Calculated properties

amorphous indium-gallium oxide (3:1 In:Ga), O atom (neighbours In at 2.09 Å (which has 5 O), In at 2.11 Å (6 O), In at 2.20 Å (6 O); 2.98 Å from the defect) at an O vacancy holding one H (charge -1; as H on metal; the missing O was bonded to 3 In and 1 Ga; nearest metals In at 2.1 Å, Ga at 2.2 Å, In at 2.5 Å, In at 2.7 Å and In at 3.7 Å) by LAK on r2SCAN geometries (remark: such values missed their lab check; a learned potential made the glass; it may ionize in a larger cell; metals trap two of the electrons, and in HSE06 such forms are almost never as stable as charge +1) -> ¹⁷O NMR quadrupolar coupling parameter C_Q 5.25 MHz, EFG asymmetry parameter η 0.36
Ti(NH<sub>2</sub>)(HF)F<sub>3</sub>* formation from Ti(NH<sub>3</sub>)F<sub>4</sub>* on N/Ti-terminated TiN(100) by harmonic transition-state theory on optB88-vdW//rev-vdW-DF2 (remark: the same calculation in rev-vdW-DF2 missed its lab check on barriers) -> log10 k<sub>fwd</sub> (s⁻¹) at 200 °C -3.1, log10 k<sub>fwd</sub> (s⁻¹) at 300 °C -0.4, log10 k<sub>fwd</sub> (s⁻¹) at 400 °C 1.6, log10(k<sub>rev</sub>/s⁻¹) at 300 °C 11.8
dried amorphous SiO2, with strained, exposed Si and 1.4 free OH per nm², surface Si atom (bonded to H and 3 O; 1.3 Å below the adsorbate-free surface's top heavy atom) beside reacted SiHCl3 (split into Cl3Si (on O) and H (on Si)), coverage 0.69 per nm² by r2SCAN on r2SCAN+rVV10 geometries (remark: one small patch, and a learned potential made the glass; the surface is metastable, as it has a lower form; other products may be lower) -> ground-state q<sub>Bader</sub>(Si) 3.10 e, Q<sub>Bader</sub> of Si (final state, incl. core-hole charge) 3.01 e
vapor-phase conversion of ScCl<sub>3</sub> and Al(CH<sub>3</sub>)<sub>3</sub> into Sc(CH<sub>3</sub>)Cl<sub>2</sub> and Al(CH<sub>3</sub>)<sub>2</sub>Cl by exchange of ligands by collision-limit rate theory on r2SCAN-D4//ωB97X-D3(BJ) (remark: not checked against measurements; no saddle was found, and the real rate may be far lower; the pair may be trapped as a complex) -> log10 of an upper limit on the rate constant (cm³ molecule⁻¹ s⁻¹) at 100 °C in the high-pressure limit -14.6, log10 of an upper limit on the rate constant (cm³ molecule⁻¹ s⁻¹) at 200 °C in the high-pressure limit -13.2, log10 of an upper limit on the rate constant (cm³ molecule⁻¹ s⁻¹) at 300 °C in the high-pressure limit -12.2, log10 of an upper limit on the rate constant (cm³ molecule⁻¹ s⁻¹) at 400 °C in the high-pressure limit -11.6
the gas-phase reaction Pt(C5Me5)2 → Pt(C5Me5) + C5Me5 by ωB97M-V//PBE0-D3(BJ) (remark: not checked against measurements) -> bond dissociation enthalpy, ΔH_298 341.1 kJ mol⁻¹, reaction Gibbs free energy at 298 K and 1 bar 267 kJ mol⁻¹, reaction Gibbs free energy at 500 K and 1 bar 218 kJ mol⁻¹, reaction Gibbs free energy at 700 K and 1 bar 171 kJ mol⁻¹
gallium arsenide (F-43m, No. 216), ordered alloy with Cd substituting for 1 of 8 Ga atoms, Ga<sub>7</sub>CdAs<sub>8</sub> (F-43m), uncharged cell, stretched in the [111] direction with all other strains free to relax by HSE06 on r2SCAN geometries (remark: on a coarse k-mesh that may miss the band edges) -> E<sub>g</sub> at the highest stress reached in r2SCAN (highest filled to lowest empty state, 0 if the impurity supplies carriers) 0.00 eV
HF adsorbed on bare anatase TiO2(001), coverage 0.78 per nm², reacted: split into F (on Ti) and H (on O), 1 F-H bond opened by rev-vdW-DF2//r2SCAN+rVV10 (remark: not checked against measurements; the real surface's reconstruction is left out) -> E<sub>ads</sub> for reactive adsorption from the gas phase (negative if exothermic) -2.40 eV
clean (0001) facet of Ru, HfCl4 adsorbed on a full inhibitor layer of diethyl disulfide (bound by Et2S2 → 2 C2H5S*; 2.5 per nm²), less one molecule per cell,, simulation cell cross-section 1.57 nm² by r2SCAN+rVV10 -> minimum Cl(molecule)–Ru(surface) distance 2.51 Å, minimum Hf(molecule)–Ru(surface) distance 2.54 Å, elevation of the precursor's Hf above the highest non-hydrogen atom of the undisturbed layer -1.7 Å, net molecular charge in the adsorbed state (Bader partitioning) -0.53 e
Si (Fd-3m) with In on 1.56% of the Si sites (7.7×10²⁰ cm⁻³), periodic array of neutral dopants, at the undoped r2SCAN lattice by r2SCAN -> mean lattice strain Δa/a on cell relaxation 0.304 %, relative change in lattice parameter per unit dopant concentration 3.93 Å^3
the reactant complex of the gas-phase reaction SiCl3(CH2CH2CH3) + Si(NH2)3 → SiCl2(CH2CH2CH3) + SiCl(NH2)3, doublet; second reactant: a molecular model of a K centre, which is a threefold Si with an unpaired electron; surface modeled: silicon nitride by ωB97X-D3(BJ) -> Si–Cl distance (bond broken in the reaction) 2.04 Å, Mayer bond index of the Si-Cl bond that the reaction cleaves 1.15, silicon–chlorine distance for the bond that the reaction forms 4.40 Å, Si–Cl Mayer BO (bond made in the reaction) 0.00
bare TiN(100) versus amorphous Si3N4 with 4.3 NH2 and 4.3 NH per nm², initial uptake of (1-ethyl-1,4-cyclohexadiene)(ethylbenzene)ruthenium after the inhibitor trimethoxy(propyl)silane (100 Pa; a layer with a one-molecule gap in each cell wherever it stays), precursor at 10 Pa by transition-state theory on optB88-vdW//r2SCAN+rVV10 (no better than guessing on published processes) (remark: r2SCAN+rVV10 missed its lab check on sticking probabilities; first steps on ideal surfaces, not a film's selectivity; one patch of a glass that a learned potential made; the limits are for a further step that takes 1 s or no time; the slab has a lower form; this approach missed its lab check on selectivity) -> lower-bound estimate of the decadic logarithm of the uptake-rate ratio of TiN(100) to Si<sub>3</sub>N<sub>4</sub> at 150 °C 8.1, lower-bound estimate of the decadic logarithm of the uptake-rate ratio of TiN(100) to Si<sub>3</sub>N<sub>4</sub> at 250 °C 5.0, lower-bound estimate of the decadic logarithm of the uptake-rate ratio of TiN(100) to Si<sub>3</sub>N<sub>4</sub> at 350 °C 4.4, upper bound on log10(r_TiN(100)/r_Si<sub>3</sub>N<sub>4</sub>) at 150 °C 14.7, upper bound on log10(r_TiN(100)/r_Si<sub>3</sub>N<sub>4</sub>) at 250 °C 8.8, upper bound on log10(r_TiN(100)/r_Si<sub>3</sub>N<sub>4</sub>) at 350 °C 6.5
δ-Ni<sub>2</sub>Si(100) (axes b < a < c), Ni-terminated: cyclo[CH(SiCl<sub>3</sub>)CHCHCHCH]* → cyclo[CH(SiCl<sub>2</sub>)CHCHCHCH]* + Cl* by RPBE//rev-vdW-DF2 (remark: not checked against measurements) -> energy change of the surface reaction, each species adsorbed on its own -0.64 eV
bare Ir(111), C atom (bonded to 3 H and Si; one of 2 alike) of intact adsorbed SiMe2(NMe2)2, coverage 0.98 per nm² by r2SCAN ΔSCF on r2SCAN+rVV10 geometries (remark: not checked against measurements; the hole is probably overscreened in this small cell) -> binding-energy shift ΔE<sub>B</sub> of the C 1s level from that of C bound to 3 H and Si in gaseous (CH3)2Si[N(CH3)2]2 after addition of the adsorbate-free surface's work function φ 0.33 eV, final-state (screening) part of the C 1s shift (relative to C bonded to 3 H and Si in gaseous SiMe2(NMe2)2, after adding the adsorbate-free surface's work function) -2.04 eV
Si vacancy on Ni/Si-terminated fluorite NiSi2(110), unreconstructed surface by PBEsol (remark: the same calculation in r2SCAN missed its lab check on pure metals' adatoms; which defect holds an off-stoichiometry is unsure; this ideal face wouldn't be stable in equilibrium) -> effective diffusion barrier along [-110], formation energy plus migration barrier, stoichiometric crystal at 300 °C 2.20 eV, effective diffusion barrier across [-110], formation energy plus migration barrier, stoichiometric crystal at 300 °C 2.36 eV
cubic cobalt disilicide (Fm-3m, No. 225), Si<sub>Co</sub> center by PBEsol + dilute-defect thermodynamics (remark: not checked against measurements) -> effective formation energy at 300 °C in the stoichiometric crystal 0.51 eV, apparent activation energy of defect formation at 300 °C for a 0.2 at.% Co excess 1.39 eV, apparent activation energy of defect formation at 300 °C for a 0.2 at.% Si excess -0.01 eV
one Ti atom on free-standing pristine monolayer 1H-TaS2, at the transition state for passing through by rev-vdW-DF2 -> out-of-plane distance from the centre plane of the sheet 0.87 Å, net Bader charge of Ti 1.40 e, atomic moment of titanium by Hirshfeld analysis 0.00 Bohr magnetons, total magnetisation 0 Bohr magnetons, closest Ti–S distance 2.24 Å, closest Ti–Ta distance 2.60 Å
pristine (0001) facet of α-phase Al<sub>2</sub>O<sub>3</sub>, Cl atom (bonded to Al of the surface) of reacted SiHCl3 (split into Cl2HSi (on Al and O) and Cl (on Al)), surface coverage 0.73 nm⁻² by r2SCAN ΔSCF on r2SCAN+rVV10 geometries (remark: not checked against measurements; other products may be lower) -> Cl 2p3/2 binding energy shift relative to Cl bonded to Si in gas-phase SiHCl<sub>3</sub> -3.07 eV, initial-state Cl 2p3/2 chemical shift referenced to Si-bonded Cl in the free SiHCl<sub>3</sub> molecule -2.19 eV, final-state contribution to the Cl 2p3/2 core-level shift relative to Cl bonded to Si in gas-phase SiHCl<sub>3</sub> -0.88 eV
amorphous oxide with a metal composition of In:Ga:Zn = 3:1:1, O atom (bonded to 3 In; 2.83 Å from the defect) at an O vacancy holding one H (charge +1; as H on metal; the missing O was bonded to 2 In, 1 Ga and 1 Zn; nearest metals Ga at 1.9 Å, In at 2.4 Å, In at 2.5 Å, Zn at 2.6 Å and In at 3.4 Å) by r2SCAN (remark: such values missed their lab check; a learned potential made the glass) -> ¹⁷O NMR quadrupolar coupling parameter C_Q 5.64 MHz, EFG asymmetry parameter η 0.31
Al<sub>2</sub>O<sub>3</sub> (amorphous) between the (111) faces of two platinum electrodes, Al atom (bonded to 3 O at 1.74 to 1.83 Å and 1 Pt at 2.46 Å; 2.3 Å into the amorphous Al2O3 from the electrode's outer plane) in a stack by r2SCAN ΔSCF (remark: atoms' shifts narrowly missed their lab check; one small model of the interface; the oxide's binding energies are probably too high) -> Al 2p BE (vs. E<sub>F</sub>, calibrated to one measured line) 73.42 eV
the aqueous equilibrium [VO(C6H5O2)(OH)(H2O)2]⁺ ⇌ [VO(C6H5O2)(OH)2] + H2O + H⁺, ligand, in any protonation state: catecholate by r2SCAN-D4/SMD//B3LYP-D4 with 12 explicit outer waters (remark: the same calculation in ωB97M-V/SMD missed its lab check; the method's mean absolute error on like measurements is 2.6 log units) -> dissociation constant (pKa, 25 °C) 2.1
Mg solute at the Σ3 (111)[1-10] STGB in fcc Al, on an Al site at a distance of 2.3 Å from the grain boundary plane, 1 solute atom per 0.83 nm² of boundary by r2SCAN (remark: this method missed its lab check) -> E<sub>seg</sub> relative to a substitutional site in bulk Al (negative if bound) -0.03 eV
gaseous BCl2(NEtMe)⁺, doublet, cation of: dichloro(ethylmethylamino)borane by ωB97X-D3(BJ) -> centre-to-ligand B–Cl distance 1.711 Å, d(B–N) 1.516 Å, Cl–B–Cl angle 124 °, Cl-B-N bond angle 118 °
Ru in place of one Mo atom in the top plane of the Mo(100) surface by rev-vdW-DF2 (remark: this method missed its lab check on pure metals) -> formation energy of substitutional Ru on the Mo site (referenced to the elemental solids) -0.43 eV, segregation energy ΔE<sub>seg</sub> referenced to a like site 4.6 Å beneath the surface (negative values favour this site) -0.83 eV
a 4-atom Ta cluster on bare AlN(10-10), unreacted with the surface by r2SCAN+rVV10 (remark: this method missed its lab check; the program warned about an electronic state; the flat form isn't level) -> energy of the heaped or upright form less the flat-lying form 1.09 eV
polar orthorhombic (Pca21) ZrO2 with Sc on 12.5% of the cation sites and F on 6.25% of the anion sites, stress-free, one quasi-random Zr28Sc4O60F4 cell by r2SCAN+rVV10 -> ECN(Sc) 6.9, mean bond length around Sc 2.150 Å, ECN(Zr) 6.7, mean bond length around Zr 2.142 Å, ECN(O) 3.4, mean bond length around O 2.139 Å
nitrogen-on-oxygen substitutional defect in amorphous indium-gallium-zinc oxide (In:Ga:Zn molar ratio of 5:1:3), O site, original bond lengths Zn–O 1.99 Å, In–O 2.08 Å, Zn–O 2.12 Å, In–O 2.19 Å by DD-PBE0 (remark: a learned potential made the glass; not checked against measurements, and a related check on crystals missed; one site in one model; may include the glass's own relaxation) -> transition level ε(+/−) measured down from the CBM 0.82 eV, transition level ε(+/−) measured from the VBM 2.05 eV
silicon, Re<sub>Si</sub> center, total magnetic moment 2 μB for q = +1 and 1 μB for q = 0 by HISS (remark: such barriers missed their lab check, and real ones can be far lower) -> classical activation energy for hole capture at charge 0, from the CC diagram 0.13 eV, hole capture barrier from Marcus theory (initial charge state 0) 0.11 eV
the aqueous oxidation of the Ge-Ge bond of Ge(OH)3-GeH3 (a cluster model of germanium) by H2O2, 3 further explicit waters, etchant at 1 mol/L, an alternative to the lowest path found, multistep oxidation by LC-ωPBE-D3(BJ)/SMD//B3LYP-D4 (remark: this method missed its lab check; ωB97M-V's barriers for Ge and SiGe are far above those from measured etch rates) -> activation free energy at 25 °C (largest rise from the reactants or any earlier minimum) 175.2 kJ mol⁻¹
first intermediate in the aqueous cleavage of the Ge-O bond of Ge(OH)3-OSiH3 (a cluster model of SiGe's oxide) by H3PO4, 3 further explicit waters, etchant at 1 mol/L, associative path; at this point: adduct by ωB97M-V/SMD//B3LYP-D4 -> Wiberg bond index of the Ge–O bond to the leaving group 0.62, IAO atomic charge at the Ge centre 1.74 e, charge of the departing O atom in the intrinsic atomic orbital basis -1.01 e
third intermediate in the aqueous cleavage of the Si-O bond of SiF3-OSi(OH)3 (a cluster model of SiO2) by HF with HCl, 3 further explicit waters, etchant at 1 mol/L, its parts already together, associative path; at this point: adduct by ωB97M-V/SMD//B3LYP-D4 -> Wiberg bond index of the Si–O bond to the leaving group 0.32, IAO atomic charge at the Si centre 2.01 e, charge of the departing O atom in the intrinsic atomic orbital basis -0.83 e
conversion of Al(iPr2AMD)Cl2* to AlCl2* and iPr2AMD* on NiAl(110) with both Al and Ni in the terminating layer, iPr-amd: N,N'-diisopropylacetamidinate by rev-vdW-DF2 -> r(Al···N) of the scissile bond in the transition structure 2.90 Å, abs(ν<sub>imag</sub>) at the TS, rigid slab 77 cm⁻¹, net Bader charge of the adsorbate at the transition state -0.54 e, ΔE<sub>ZPE</sub>‡ for the forward reaction -0.05 eV
4H-SiC (P63mc), Be on C's site, 4H polytype, quasi-cubic (k) C site, charge +4, Be relaxed off the site, like an interstitial beside a vacancy, no free-carrier scattering, 1e20 defects/cm³ by PBEsol (partly with r2SCAN force constants) + T-matrix and Boltzmann transport (remark: the same calculation in r2SCAN missed its lab check on dopants that give free carriers; from a small supercell, whose images affect the defect strongly) -> average mass-only phonon-defect scattering rate at 2 THz 0.00091 ns⁻¹, average mass-only phonon-defect scattering rate at 3 THz 0.0046 ns⁻¹, average mass-only phonon-defect scattering rate at 4 THz 0.015 ns⁻¹, average mass-only phonon-defect scattering rate at 6 THz 0.084 ns⁻¹, average mass-only phonon-defect scattering rate at 8 THz 0.35 ns⁻¹, average mass-only phonon-defect scattering rate at 12 THz 0.45 ns⁻¹